* monoclinic ZrO2 (space group P21/c), N on O's site next to Ti on Zr's site: PBE0 (remark: N_O–Ti_Zr(+7) may not be converged; the host may rearrange around Ti_Zr(+2)) binding energy (positive if they attract) (N_O(+5) + Ti_Zr(+2) → N_O–Ti_Zr(+7)) 0.96 eV
* LaSiBO₅ stillwellite (space group P3₁), Ge_B: DD-RSH-CAM transition level above valence band (+1/-1) 5.27 eV, transition level below conduction band (+1/-1) 3.90 eV
* cubic Pd₂ZrGa (space group Fm-3m), neutral Vac_Ga, gallium-rich environment: r2SCAN (remark: Another defect let the crystal relax to a form that is 8 meV per atom lower, so the crystal may be unstable, though in a metal so small a gain may come from the sampling of k-points) formation energy 2.30 eV
* rutile SnO₂, In_Sn: r2SCAN with HSE06 band edges (remark: further charges may be stable) unpaired electrons (charge 0) 1, unpaired electrons (charge -1) 0.00
* GeSeS (space group P21/c), F on Se's site, in the growth that favours it most: r2SCAN+rVV10 with HSE06 band edges formation energy with Fermi level in mid gap 1.23 eV
* tetragonal CaCu₂Si₂ (001) (space group I4/mmm), terminated by half a plane of Ca, with Si beneath: r2SCAN work function 2.80 eV
* tetragonal CaSnO₂S (110) (space group P4mm), terminated by half a plane of O, with CaSnS beneath, from the bulk band edges: HSE06 ionization energy 7.70 eV
* triclinic Sr₅Mo₂N₇ (space group P-1), electron self-trapping: r2SCAN trapping energy 0.13 eV, level below conduction band 0.58 eV, distortion energy 0.45 eV